Calculated properties

According to r2SCAN+rVV10, KZrS2F in Pnma has a shear modulus of 15 GPa and a Young's modulus of 42 GPa. According to r2SCAN meta-GGA, Li<sub>4</sub>Ca<sub>2</sub>MgSi<sub>2</sub>N<sub>6</sub> in C2/m has a density of 2.82 g/cm³, an energy above competing phases of -12 meV/atom and a cohesive energy of 4.49 eV/atom.